Ag2GaAlS4 in I-4, no. 82, +0.8% biaxial strain in the (001) plane by PBEsol → volume per atom 21 Å^3/atom